Calculated properties

PBEsol predicts that Zr₂NbC₂N [P3̄m1] has a resistivity–mean free path product in the basal plane of 11.49 10⁻¹⁶ Ω m², a ρλ product along [001] of 18.52 10⁻¹⁶ Ω m², a ν (Hill average) of 0.219, a longitudinal acoustic velocity (polycrystalline average) of 8.429 km s⁻¹, a polycrystalline transverse sound velocity of 5.058 km s⁻¹ and a Debye characteristic temperature from elastic data of 731.0 K. PBEsol predicts that HfBe₂ [P6/mmm] has a resistivity–mean free path product in the basal plane of 11.05 10⁻¹⁶ Ω m² and a ρλ product along [001] of 6.820 10⁻¹⁶ Ω m². PBEsol predicts that SrAg₂GeP [I4mm] has a resistivity–mean free path product in the basal plane of 21.25 10⁻¹⁶ Ω m², a ρλ product along [001] of 23.34 10⁻¹⁶ Ω m², a ν (Hill average) of 0.282, a longitudinal acoustic velocity (polycrystalline average) of 4.333 km s⁻¹, a polycrystalline transverse sound velocity of 2.389 km s⁻¹ and a Debye characteristic temperature from elastic data of 291.9 K. PBEsol predicts that LaPt₄Ag [P6̄m2] has a resistivity–mean free path product in the basal plane of 19.14 10⁻¹⁶ Ω m², a ρλ product along [001] of 13.50 10⁻¹⁶ Ω m², a ν (Hill average) of 0.329, a longitudinal acoustic velocity (polycrystalline average) of 4.224 km s⁻¹, a polycrystalline transverse sound velocity of 2.133 km s⁻¹ and a Debye characteristic temperature from elastic data of 268.8 K. r2SCAN predicts that ScLaYAg [P4mm] (remark: doubtful: it relaxed to a cell whose proportions differ from the given one's by over 8%) has a resistivity–mean free path product in the basal plane of 9.254 10⁻¹⁶ Ω m² and a ρλ product along [001] of 18.15 10⁻¹⁶ Ω m². r2SCAN gives NiCu2Al [P4/mmm] a resistivity–mean free path product in the basal plane of 7.502 10⁻¹⁶ Ω m² and a ρλ product along [001] of 8.292 10⁻¹⁶ Ω m². PBEsol predicts that Pd₂CuZn [P4mm] has a resistivity–mean free path product in the basal plane of 9.192 10⁻¹⁶ Ω m² and a ρλ product along [001] of 11.60 10⁻¹⁶ Ω m². r2SCAN+rVV10 gives VNiGa [I4mm] a resistivity–mean free path product in the basal plane of 10.87 10⁻¹⁶ Ω m² and a ρλ product along [001] of 14.76 10⁻¹⁶ Ω m².